crystal & symmetry & functional & remark & result \\
\hline
CuFeV4O12 & P-1 & DFT (LDA) & without LO-TO splitting & top zone-centre optical mode 967 cm-1 \\
Pb$_2$HgSeTe$_2$ & P3m1, No. 156 & rSCAN & doubtful: it includes the strain energy of another functional's geometry & enthalpy of formation -0.29 eV/atom \\